First-principles data

gaseous YCl2(hmds), hmds: bis(trimethylsilyl)amido by PBE0-D3(BJ) → Y-Cl internuclear separation (center-ligand) 2.480 Å, Y-N internuclear separation (center-ligand) 2.152 Å, IAO charge on the central Y 1.23 e, q_Bader(Y), central atom 2.12 e
gaseous YCl3(NCMe), NCMe: acetonitrile by PBE0-D3(BJ) → Y-Cl internuclear separation (center-ligand) 2.455 Å, Y-N internuclear separation (center-ligand) 2.401 Å, IAO charge on the central Y 1.20 e, q_Bader(Y), central atom 2.15 e
gaseous YCl2(OiPr) by PBE0-D3(BJ) → Y-Cl internuclear separation (center-ligand) 2.467 Å, Y-O internuclear separation (center-ligand) 1.967 Å, IAO charge on the central Y 1.35 e, q_Bader(Y), central atom 2.18 e
ligand-exchange pathway from YCl3 + Si2H6 to YHCl2 + SiH3SiH2Cl in the gas phase by ωB97X-D3(BJ) → length of the reacting Y–Cl bond in the first reactant 2.43 Å, Y–Cl Mayer bond order in the first reactant (reacting bond) 1.02, Y partial charge in the first reactant (Hirshfeld scheme) 0.87 e, reacting Si-H bond distance in reactant 2 1.49 Å, Si–H Mayer bond order in the second reactant (reacting bond) 0.95, q_Hirshfeld(Si) at the reaction site in reactant 2 0.2 e
gaseous YCl2(OMe)⁻, doublet, anion of: dichloro(methoxo)yttrium by ωB97X-D3(BJ) → Y–Cl distance (center to ligand) 2.530 Å, distance between the yttrium and oxygen atoms 2.022 Å, chlorine–yttrium–chlorine angle 113 degrees, Cl–Y–O angle 111 degrees
gaseous YCl2(OiPr)⁺, doublet, cation of: dichloro(isopropoxo)yttrium by ωB97X-D3(BJ) → Y–Cl distance (center to ligand) 2.378 Å, distance between the yttrium and oxygen atoms 2.213 Å, chlorine–yttrium–chlorine angle 117 degrees, smallest angle subtended at yttrium by its chlorine and oxygen neighbours 99 degrees, largest Cl–Y–O bond angle 105 degrees